DFT results

| Formula | Symmetry | Theory | Remark | E_mix (ref. CaTlSCl and CaTlSBr, both R3m) [meV atom⁻¹] |
|---|---|---|---|---|
| Ca2Tl2S2BrCl | Pm, no. 6 | HSE06 hybrid DFT | doubtful: it includes the strain energy of another functional's geometry | 0.111 |